formula; space group; functional; remark; result
C26H22CuN4O10; P-1; r2SCAN+rVV10; -; "elastic constant (C45) -0.7 GPa; elastic constant (C46) 0.3 GPa; elastic constant (C56) -1.4 GPa"
La4Al5Br2; Cmmm; r²SCAN; -; "elastic constant (C11) 78.9 GPa; elastic constant (C12) 16.3 GPa; elastic constant (C13) 40.5 GPa; elastic constant (C22) 133 GPa; elastic constant (C23) 16.2 GPa; elastic constant (C33) 95.2 GPa"
Cu3PSe3S; Cm; r²SCAN; -; elastic constant (C46) -0.8 GPa
ordered CdTe0.75Se0.25; R3m; r2SCAN+rVV10; -; "elastic constant (C11) 67.2 GPa; elastic constant (C12) 35.3 GPa; elastic constant (C13) 31.6 GPa; elastic constant (C33) 71.4 GPa; elastic constant (C44) 11.8 GPa; elastic constant (C14) 5.6 GPa"
C15H14Cl2CuN6O2; P-1; r2SCAN+rVV10; -; "elastic constant (C44) 4.9 GPa; elastic constant (C55) 10.5 GPa; elastic constant (C66) 4.9 GPa; elastic constant (C14) 1.0 GPa; elastic constant (C15) 4.2 GPa; elastic constant (C16) -4.9 GPa"
Mg2Pd3Au intermetallic; Cmmm; r²SCAN; -; "elastic constant (C44) 67.1 GPa; elastic constant (C55) 79.1 GPa; elastic constant (C66) 57.5 GPa"
ordered HgTe0.75S0.25; R3m; r2SCAN+rVV10; -; "elastic constant (C11) 66.9 GPa; elastic constant (C12) 36.2 GPa; elastic constant (C13) 33.1 GPa; elastic constant (C33) 73.0 GPa; elastic constant (C44) 10.4 GPa; elastic constant (C14) 6.4 GPa"
potassium phosphide (KP); P212121; r2SCAN+rVV10; -; "elastic constant (C44) 8.7 GPa; elastic constant (C55) 19.2 GPa; elastic constant (C66) 6.2 GPa"
MgHfZrPd intermetallic; P4mm; r²SCAN; -; "elastic constant (C11) 166 GPa; elastic constant (C12) 62.0 GPa; elastic constant (C13) 74.5 GPa; elastic constant (C33) 105 GPa; elastic constant (C44) 62.4 GPa; elastic constant (C66) 50.4 GPa"
lanthanum iron nitride (LaFeN3); C2/m; r²SCAN; -; "elastic constant (C11) 140 GPa; elastic constant (C12) 50.6 GPa; elastic constant (C13) 41.7 GPa; elastic constant (C22) 108 GPa; elastic constant (C23) 74.3 GPa; elastic constant (C33) 217 GPa"
europium gold arsenide (EuAuAs); P63/mmc; r²SCAN; -; "elastic constant (C11) 142 GPa; elastic constant (C12) 62.5 GPa; elastic constant (C13) 38.6 GPa; elastic constant (C33) 77.2 GPa; elastic constant (C44) 30.0 GPa"
strontium vanadium oxide (SrV2O6); C2/c; r²SCAN; -; elastic constant (C46) -2.9 GPa
potassium praseodymium sulfide (KPrS2); R-3m; r2SCAN+rVV10; -; "elastic constant (C11) 93.2 GPa; elastic constant (C12) 25.7 GPa; elastic constant (C13) 25.3 GPa; elastic constant (C33) 64.7 GPa; elastic constant (C44) 27.9 GPa; elastic constant (C14) 9.4 GPa"
W3Mo4Cr intermetallic; P4/mmm; r²SCAN; -; "elastic constant (C11) 483 GPa; elastic constant (C12) 150 GPa; elastic constant (C13) 153 GPa; elastic constant (C33) 492 GPa; elastic constant (C44) 111 GPa; elastic constant (C66) 118 GPa"
Sr2IrBiN; P4/mmm; r2SCAN+rVV10; -; "elastic constant (C11) 88.2 GPa; elastic constant (C12) 23.4 GPa; elastic constant (C13) 42.9 GPa; elastic constant (C33) 357 GPa; elastic constant (C44) 23.1 GPa; elastic constant (C66) 7.2 GPa"
HfZr2Au intermetallic; P4/mmm; r²SCAN; -; "elastic constant (C11) 193 GPa; elastic constant (C12) 61.1 GPa; elastic constant (C13) 101 GPa; elastic constant (C33) 158 GPa; elastic constant (C44) 74.5 GPa; elastic constant (C66) 37.1 GPa"
K7Pt4(CN)16·6H2O; P-1; r2SCAN+rVV10; -; "elastic constant (C24) -0.4 GPa; elastic constant (C25) -0.9 GPa; elastic constant (C26) 1.9 GPa; elastic constant (C34) 0.4 GPa; elastic constant (C35) -0.7 GPa; elastic constant (C36) 0.7 GPa"
IrGa2 intermetallic; Cmcm; r²SCAN; -; "elastic constant (C11) 276 GPa; elastic constant (C12) 135 GPa; elastic constant (C13) 121 GPa; elastic constant (C22) 328 GPa; elastic constant (C23) 86.6 GPa; elastic constant (C33) 333 GPa"
lanthanum iridium silicide (La3Ir2Si4); C2/m; r²SCAN; -; "elastic constant (C44) 39.0 GPa; elastic constant (C55) 68.3 GPa; elastic constant (C66) 43.7 GPa; elastic constant (C15) -18.3 GPa; elastic constant (C25) -10.8 GPa; elastic constant (C35) -24.6 GPa"
strontium iridium tin germanide (SrIrSn2Ge); I4mm; r²SCAN; -; "elastic constant (C11) 122 GPa; elastic constant (C12) 44.2 GPa; elastic constant (C13) 59.1 GPa; elastic constant (C33) 127 GPa; elastic constant (C44) 31.1 GPa; elastic constant (C66) 33.6 GPa"
Hf3ZrBN3; Pm-3m; r²SCAN; -; "elastic constant (C11) 514 GPa; elastic constant (C12) 112 GPa; elastic constant (C44) 160 GPa"
Sr2NiAuSn4; Amm2; r²SCAN; -; "elastic constant (C44) 23.4 GPa; elastic constant (C55) 37.2 GPa; elastic constant (C66) 31.5 GPa"
Pt2NiGa intermetallic; P4/mmm; r²SCAN; -; "elastic constant (C11) 328 GPa; elastic constant (C12) 174 GPa; elastic constant (C13) 178 GPa; elastic constant (C33) 294 GPa; elastic constant (C44) 101 GPa; elastic constant (C66) 135 GPa"
Au5InGa intermetallic; P4/mmm; r²SCAN; elastically unstable; "elastic constant (C11) 146 GPa; elastic constant (C12) 93.1 GPa; elastic constant (C13) 110 GPa; elastic constant (C33) 151 GPa; elastic constant (C44) 24.7 GPa; elastic constant (C66) -1.6 GPa"